Ca4Bi6O13 (Amm2) (at 10 GPa) was studied in PBEsol, where its atomic volume equals 14 Å³ per atom.
Within r²SCAN, InCu3 (P-6m2) is found to have an atomic volume of 15 Å³ per atom.